[MACE-MPA-0 (machine-learned potential)] CoRh (#156): lowest optical-branch frequency at the BZ center (negative for an imaginary mode) = 67.11 cm⁻¹
[PBE+D3(BJ)] MoSeTe (#187), (0001)-plane biaxial strain: -1.5%: lowest optical-branch frequency at the BZ center (negative for an imaginary mode) = 32.24 cm⁻¹
[GGA-PBE] KSbSe2 (P2/c), -3% biaxial strain in the (100) plane: lowest optical-branch frequency at the BZ center (negative for an imaginary mode) = 25.04 cm⁻¹
[SevenNet-l3i5 (machine-learned potential)] Co3Ni2Pd5 (#156): lowest optical-branch frequency at the BZ center (negative for an imaginary mode) = 32.79 cm⁻¹
[r²SCAN] LiInO2 (I41/amd): lowest optical-branch frequency at the BZ center (negative for an imaginary mode) = 129.3 cm⁻¹
[PET-OMat-S (machine-learned potential)] InSe, sheet, -2% biaxial strain in its plane: lowest optical-branch frequency at the BZ center (negative for an imaginary mode) = 29.12 cm⁻¹
[PET-OMat-S (machine-learned potential)] Al6PAs2Sb3 (P3m1): lowest optical-branch frequency at the BZ center (negative for an imaginary mode) = 36.15 cm⁻¹
[GGA-PBE] O2Ti(B) (#12): lowest optical-branch frequency at the BZ center (negative for an imaginary mode) = 116.2 cm⁻¹
[SevenNet-l3i5 (machine-learned potential)] AlBiO6ScY (#146): lowest optical-branch frequency at the BZ center (negative for an imaginary mode) = 106.2 cm⁻¹
[MACE-MPA-0 (machine-learned potential)] NaS4V2 (#10): lowest optical-branch frequency at the BZ center (negative for an imaginary mode) = -90.72 cm⁻¹
[r²SCAN+rVV10] NbS4W (#187): lowest optical-branch frequency at the BZ center (negative for an imaginary mode) = 25.28 cm⁻¹
[GGA-PBE] TaWS4, sheet: lowest optical-branch frequency at the BZ center (negative for an imaginary mode) = 112.9 cm⁻¹